Calculated properties

ordered Hf0.5Zr0.5NbO4 (Amm2, orthorhombic) (+2% equibiaxial strain in (001), other strain components zero) was studied in PBEsol, where its computed band gap equals 0.00 eV.